First-principles data

| compound | symmetry | method | mean separation ⟨d⟩ between platinum and its 4 closest neighbors [angstrom] |
|---|---|---|---|
| Co₂Nb₂NiPtSi₄ | C222 | PBEsol | 2.335 |